DFT results

DFT-r2SCAN gives Pd$_{4}$SnAs [Pnma] a field gradient Vzz (Sn) of 12.9 ×10²¹ V/m², a field gradient's asymmetry (Sn) of 0.41, a field gradient Vzz (As) of -6.45 ×10²¹ V/m², a field gradient's asymmetry (As) of 0.36, a quadrupole coupling size (As) of 48.5 MHz and a highest NQR line (As) of 24.8 MHz.
r2SCAN shifted to the HSE06 gap gives Cs$_{3}$(AsF$_{6}$)F [P4/mbm] a refractive index at long wavelengths of 1.57, an electronic permittivity of 2.46, a refractive index at 589 nm of 1.48, a birefringence at long wavelengths of 0.010, a birefringence at 589 nm of 0.085 and an onset of direct absorption at 1 per μm of 1.91 eV.
DFT-r2SCAN predicts that Nb$_{5}$GaSn$_{2}$ [I4/mcm] has an elastic constant (C11) of 310 GPa, an elastic constant (C12) of 107 GPa, an elastic constant (C13) of 95.4 GPa, an elastic constant (C33) of 300 GPa, an elastic constant (C44) of 66.4 GPa and an elastic constant (C66) of 90.4 GPa.
DFT-r2SCAN gives Ag$_{3}$Hf$_{2}$F$_{14}$ [P$\bar{1}$] an elastic constant (C45) of 7.8 GPa, an elastic constant (C46) of 15.8 GPa and an elastic constant (C56) of 23.8 GPa.
r2SCAN+rVV10 predicts that Ba$_{4}$Pd [I4/mmm] has an interband ε2 (3 eV) of 4.5 and an interband ε2 (5 eV) of 2.0.
r2SCAN+rVV10 gives Cs$_{2}$CuBr$_{3}$ [C2/c] a formation energy of -1.5 eV per atom.
DFT-r2SCAN predicts that Sr$_{2}$RhAu$_{3}$In$_{4}$ [P$\bar{4}$m2] has a calculated band gap with spin-orbit coupling of 0.00 eV.
DFT-r2SCAN gives YPtSn$_{2}$ [P4/nmm] a mean Bader basin volume (Y) of 16.5 Å³, a mean Bader basin volume (Pt) of 27.4 Å³ and a mean Bader basin volume (Sn) of 24.9 Å³.
DFT-r2SCAN gives RbHo(SeO4)2 [P-3] a mean electron effective mass of 0.62 electron masses.
DFT-HSE06 gives SrMnAuP [P4/nmm] a calculated band gap of 0.0 eV.
DFT-r2SCAN predicts that Sc$_{4}$Ni$_{2}$PdIn [R$\bar{3}$m] has a colour CIELAB (L*) of 71, a colour CIELAB (a*) of -4, a colour CIELAB (b*) of 0.00 and a colour CIELAB (C*) of 4.
r2SCAN+U predicts that Y$_{4}$Ni$_{3}$MnO$_{12}$ [P$\bar{1}$] has a site moments (Mn) of 2.70 μB.
DFT-r2SCAN predicts that HfCrMn [Imma] has a field gradient Vzz (Hf) of 2.85 ×10²¹ V/m², a field gradient's asymmetry (Hf) of 0.57, a quadrupole coupling size (Hf) of 232 MHz, a highest NQR line (Hf) of 48.1 MHz, a field gradient Vzz (Cr) of -1.71 ×10²¹ V/m² and a field gradient's asymmetry (Cr) of 0.07.
DFT-r2SCAN gives Ba$_{2}$CeYO$_{6}$ [P2$_{1}$/c] a mean Bader charge (Ba) of 1.58 e, a mean Bader charge (Ce) of 2.31 e, a mean Bader charge (Y) of 2.19 e and a mean Bader charge (O) of -1.28 e.
r2SCAN+rVV10 shifted to the HSE06 gap predicts that CsHoHgTe$_{3}$ [Cmcm] has a refractive index at 589 nm (along a) of 3.08, a refractive index at 589 nm (along b) of 2.86 and a refractive index at 589 nm (along c) of 3.24.
r2SCAN+SOC predicts that Co$_{3}$As [Cmcm] has a magnetic anisotropy constant of 2.35 MJ/m³, a magnetic anisotropy energy of 0.24 meV per magnetic atom, a magnetic anisotropy field of 5.2 T, a magnetic hardness parameter of 1.52, a bound on the energy product of 254 kJ/m³ and a spin magnetisation of 1.13 T.
r2SCAN+rVV10 predicts that TiNbSe4 [P2/m] has a plasma frequency of 3.36 eV, a rms Fermi velocity of 4.79 ×10⁵ m/s, a resistivity times mean free path of 21.3 ×10⁻¹⁶ Ω m², a lowest plasma frequency of 1.23 eV, a highest plasma frequency of 4.18 eV and a resistivity times mean free path along best axis of 13.8 ×10⁻¹⁶ Ω m².
r2SCAN+U+rVV10 predicts that NaV$_{3}$Br$_{8}$ [R$\bar{3}$m] has a plasma frequency of 0.47 eV, a rms Fermi velocity of 0.88 ×10⁵ m/s, a resistivity times mean free path of 210 ×10⁻¹⁶ Ω m², a lowest plasma frequency of 0.47 eV, a highest plasma frequency of 0.48 eV and a resistivity times mean free path along best axis of 189 ×10⁻¹⁶ Ω m².
r2SCAN+rVV10 gives La$_{4}$YSe$_{5}$ [I4/m] a volume of 27 Å³ per atom.
DFT-r2SCAN predicts that Ca$_{2}$Ag$_{3}$ZnGa$_{4}$ [P$\bar{4}$m2] has an interband ε2 (0.5 eV) of 66, an interband ε2 (0.75 eV) of 41, an interband ε2 (1 eV) of 25, an interband ε2 (1.25 eV) of 18, an interband ε2 (1.5 eV) of 15 and an interband ε2 (2 eV) of 11.
r2SCAN+rVV10 gives BiGaO3 [R-3] a distance to the next valence band of 0.41 eV.
DFT-r2SCAN gives SrCu$_{2}$Al$_{3}$ [P6/mmm] an elastic constant (C11) of 151 GPa, an elastic constant (C12) of 40.9 GPa, an elastic constant (C13) of 46.9 GPa, an elastic constant (C33) of 180 GPa and an elastic constant (C44) of 70.1 GPa.
DFT-r2SCAN predicts that Sr$_{2}$Pt$_{4}$SnSi$_{3}$ [P$\bar{4}$m2] has a colour CIELAB (L*) of 82, a colour CIELAB (a*) of -1, a colour CIELAB (b*) of 7 and a colour CIELAB (C*) of 7.
r2SCAN+U predicts that SrLaTiO$_{4}$ [Aem2] has a mean Bader basin volume (Sr) of 16.4 Å³, a mean Bader basin volume (La) of 18.8 Å³, a mean Bader basin volume (Ti) of 7.6 Å³ and a mean Bader basin volume (O) of 13.8 Å³.
r2SCAN+rVV10 gives KAgTe [P6$_{3}$/mmc] a distance to the next valence band of 0.00 eV.
DFT-r2SCAN gives Ti$_{6}$Co$_{5}$Pd [Immm] a plasma frequency of 3.62 eV, a rms Fermi velocity of 3.01 ×10⁵ m/s, a resistivity times mean free path of 12.1 ×10⁻¹⁶ Ω m², a lowest plasma frequency of 3.43 eV, a highest plasma frequency of 3.86 eV and a resistivity times mean free path along best axis of 10.3 ×10⁻¹⁶ Ω m².
DFT-r2SCAN predicts that Mg(HSO$_{4}$)$_{2}$ (magnesium hydrogen sulfate) [P2$_{1}$/c] has a bulk over shear modulus of 1.49, a longitudinal sound speed of 5.34 km/s, a transverse sound speed of 3.18 km/s, a mean sound speed of 3.52 km/s, a Debye temperature of 468 K and a minimum lattice thermal conductivity of 1.3 W/(m K).
DFT-r2SCAN gives SrAgF$_{6}$ [P$\bar{1}$] an electrons per atom (filled shells, Ag 4d) of 8.6, a band centre from the valence band top (filled shells, Ag 4d) of -4.88 eV, an electrons per atom (filled shells, F 2p) of 5.6 and a band centre from the valence band top (filled shells, F 2p) of -2.54 eV.
r2SCAN+SOC gives Ba(ClO$_{3}$)$_{2}$·H$_{2}$O [C2/c] a r2SCAN gap with the coupling of 5.81 eV.
DFT-r2SCAN predicts that BiPd$_{3}$O$_{6}$ [Cmmm] has a colour CIELAB (L*) of 67, a colour CIELAB (a*) of -3, a colour CIELAB (b*) of 1 and a colour CIELAB (C*) of 3.
r2SCAN+U+rVV10 predicts that BiFe$_{2}$Cl$_{8}$ [C2/m] has a mean electron effective mass of 6.70 electron masses.
DFT-r2SCAN gives MnCu$_{2}$Zn$_{8}$ [P$\bar{1}$] a volume of 13 Å³ per atom.